Calculated properties

Hf3PtSe8 (space group P-3m1) was studied in BEEF-vdW, where its volume equals 27 Å^3/atom.